First-principles data

reaction Ru(CH2CHCHCH2)(PhEt)* + O* → Ru(CH2CHCHCH2)* + cyclo[C(CH2CH3)CH(O)CHCHCHCH]* on Ru(10-15), PhEt: ethylbenzene by harmonic transition-state theory on optB88-vdW//rev-vdW-DF2 (remark: the same calculation in rev-vdW-DF2 missed its lab check on barriers; the path may rise further; a much lower path may exist; only an estimate, as no saddle converged) => log10 of the forward rate constant in s⁻¹ (200 °C, per site at unit coverages) -24.1, log10 of the forward rate constant in s⁻¹ (300 °C, per site at unit coverages) -18.2, log10 of the forward rate constant in s⁻¹ (400 °C, per site at unit coverages) -14.0, log10 of the backward rate constant in s⁻¹ (300 °C, per site at unit coverages) -16.8